First-principles data

Q: What does optB88-vdW give for GaSiSr (space group Pmmm)?
A: The ΔE$_f$ is -0.5 eV per atom.

Task: estimate the rev-vdW-DF2 result for AuAs (space group P-3m1) (remark: doubtful: it includes the strain energy of another functional's geometry).
Answer: ΔE$_f$ 0.1 eV per atom

Q: What does PBEsol give for N$_3$NbTiZr (space group P3m1)?
A: The ΔE$_f$ is -1.7 eV per atom.

Q: What does SevenNet-l3i5 (machine-learned potential) give for IrLiSe2 (space group P-3m1, No. 164)?
A: The ΔE$_f$ is -0.6 eV per atom.